DFT results

We ran our DFT code (r2SCAN) on GaAs doped to 10^19.3 cm⁻³ with zinc, grown at 500 °C in 10^−1 bar of hydrogen with the anion chemical potential a fraction 0.2 of the way from the anion-poor to the anion-rich limit, and subsequently annealed at 400 °C (remark: in holes, at the solubility limit) and found that its base-10 logarithm of the doping limit per cm³ is 19.62.
When HP-Bi2O3 [P31c] is calculated with HSE06, the calculated band gap is 2.6 eV. As measured, Bi2O3 (phase not stated) has a band gap of 2.8 eV (n-type).
We ran r2SCAN on NiAsP [Pbca] and found that its E_form is -0.3 eV atom⁻¹.
When Zr on Nb's site in RbNbCl6 [C2/c] is calculated with r2SCAN, the FWHM of the defect emission band at 300 K is 0.71 eV and the Huang-Rhys factor of the defect is 66.2.
We ran the study of a defect (r2SCAN, against HSE06's band edges, with one trapped carrier's self-interaction removed) on a P atom occupying a S lattice site in zinc beryllium sulfide ZnBeS2 [Pmc21] and found that its ΔE_f of the defect at midgap under optimal growth conditions for its formation is 0.21 eV.
We ran r2SCAN on the thallium uranium oxide Tl2UO4 [Cmce] and found that its E_form is -2.3 eV atom⁻¹.
When the (001) face of scandium germanide ScGe [Cmcm] is calculated with r2SCAN, the E_surf is 1.3 J/m2.
We ran r2SCAN on Eu2NF2 [P-3m1] and found that its E_form is -2.9 eV atom⁻¹.
We ran HSE06 on K4Na5Lu9O18 [P31m] and found that its calculated band gap is 5.5 eV.
When Ti3Cd2 intermetallic [P-3m1] is calculated with r2SCAN, the density is 6.53 g/cc, the energy relative to competing phases is 101 meV atom⁻¹, the cohesive energy of the solid is 3.22 eV atom⁻¹ and the DOS(E_F) is 0.67 per eV per atom.
When Sc2Ba3O5Cl2 [I4/mmm] is calculated with HSE06, the calculated band gap is 5.2 eV.
We ran r2SCAN+rVV10 on the (100) surface of NbO(AsO4) [C2] and found that its IE (semilocal DFT) is 9.09 eV and its semilocal electron affinity χ = E_vac − E_C is 5.55 eV.
We ran RPBE on the (10-11) surface of DyPtP [P-6m2] and found that its DFT (RPBE) adsorption energy for N* is -0.28 eV.
When silicon with gallium and phosphorus concentrations of 10^16.8 and 10^16 cm⁻³ respectively, grown at 1100 °C under a hydrogen partial pressure of 10^−4 bar and post-annealed at 600 °C is calculated with VASP (PBEsol with hybrid band edges), the log₁₀ of the valence-band hole concentration in cm⁻³ is 16.71, the acceptor ionization energy is 0.0431 eV and the dopant chemical potential relative to saturation is -1.07 eV.
When beta-KSiH3 [Pnma] is calculated with an estimate of the light of Eu²⁺ (r2SCAN+U ΔSCF and a learned potential's force constants for a structure that it relaxed and DFT didn't), the estimated energy difference between the Eu(II) absorption and emission maxima is 0.60 eV and the predicted full width at half maximum of Eu²⁺ emission at 300 K is 332 meV.
We ran r2SCAN, against HSE06's band edges on a N atom occupying an O lattice site in potassium uranium oxide K4UO5 [P-1] and found that its depth of the deepest CTL from the closest band edge is 2.01 eV, its E_C − E_D is 3.10 eV and its dopant acceptor ionisation energy from the valence-band edge is 2.01 eV.
We ran r2SCAN on cubic perovskite SnCsBr3 and found that its r2SCAN-calculated ε_inf is 6.82.
When orthorhombic Bi2S3 is calculated with r2SCAN, the E_form is -0.4 eV atom⁻¹. Measurements on Bi2S3 (Pnma) find a formation enthalpy of -143.1 kJ/mol, or -0.2966 eV/atom (orthorhombic, 298 K).
When a K2NaGaF6 host containing Cr³⁺ dopant ions and held at 2 GPa is calculated with our DFT code and PySCF (periodic CASCI), the energy of the ²E state is 1.957 eV, the E_abs(⁴A_2 → ⁴T_2) is 1.904 eV, the E_Stokes(⁴T_2) is 0.371 eV and the emission photon energy is 1.533 eV.
We ran r2SCAN on Sc2AlSi2 [P4/mbm] and found that its volume is 17 Å³/atom.
We ran learned potential, on a structure that it relaxed and DFT didn't on the (010) surface of GdPd [Cmcm] and found that its nitrogen adatom adsorption energy E_ad predicted by an ML potential on its own relaxed structure is -1.20 eV.
We ran r2SCAN+rVV10 on the (001) surface of Na8HgCd3Br16 [Pm] and found that its IE (semilocal DFT) is 7.76 eV and its semilocal electron affinity χ = E_vac − E_C is 5.46 eV.
When L12 Pt3Y is calculated with r2SCAN, the density is 16.28 g/cc, the energy relative to competing phases is -78 meV atom⁻¹, the cohesive energy of the solid is 6.35 eV atom⁻¹ and the DOS(E_F) is 0.72 per eV per atom.
We ran r2SCAN+rVV10 on the lead bromide Pb3Br7 [C2/m] and found that its volume is 32 Å³/atom.
We ran r2SCAN on the neptunium platinum silicide NpPt2Si2 [P4/nmm] (remark: the magnetic order is undecided) and found that its magnetization M is 0.0 μB/atom.
When H in Mo containing 220 ppm Rh at 100 °C is calculated with PBE, the hopping barrier is 0.119 eV and the binding energy to the trapping centre is 0.254 eV.
We ran HSE06 on the copper rhodium iridium oxide Cu2RhIrO4 [R-3m] and found that its calculated min. direct gap is 2.43 eV.
When Co2NiGa3 [P21/m] is calculated with r2SCAN, the energy relative to competing phases is 24 meV atom⁻¹ and the DOS(E_F) is 0.29 per eV per atom.
We ran r2SCAN on Mg4RhPt [P4/mmm] and found that its volume is 17 Å³/atom.
We ran r2SCAN on Y2BrF5 [P21/c] and found that its magnetization M is 0.0 μB/atom.
When BaAs4O6S [P6/mmm] is calculated with optB86b-vdW, the volume is 16 Å³/atom.
We ran our DFT code (PBEsol) on Si: silicon with 1 B added and 3 Si removed, in charge state −1, structure 98e11b and found that its total energy change from the initial state is -0.93 eV.